{"formula": "Sr2PtH6", "sg": "Cmce", "case": "(110) surface, 10.3 Å film", "xc": "vdW-DF2", "ionization potential [eV]": 4.31}
{"formula": "HfH2Se2", "sg": "C2/m", "case": "(110) surface, 13.2 Å film", "xc": "PBEsol", "ionization potential [eV]": 6.20}
{"formula": "Rb2ZrCl4Br2 (010) surface", "sg": "C2/m", "case": "7.2-Å-thick slab", "xc": "HSE06", "ionization potential [eV]": 7.82}
{"formula": "Ga5NPAs3 (010) surface", "sg": "Cm", "case": "5.7-Å-thick slab", "xc": "HSE06", "ionization potential [eV]": 5.74}
{"formula": "Cs2PdH4 (100) surface", "sg": "P42/mnm", "case": "15.3-Å-thick slab", "xc": "BEEF-vdW", "ionization potential [eV]": 4.30}
{"formula": "LiC2HO2 (010) surface", "sg": "P-1", "case": "9.4-Å-thick slab", "xc": "r2SCAN", "ionization potential [eV]": 6.59}
{"formula": "BiGaO3", "sg": "Pnma", "case": "(100) surface, 8.4 Å film", "xc": "N12-SX", "ionization potential [eV]": 6.14}
{"formula": "Ca2ZnNAs (100) surface", "sg": "P21/m", "case": "12.7-Å-thick slab", "xc": "r2SCAN", "ionization potential [eV]": 2.40}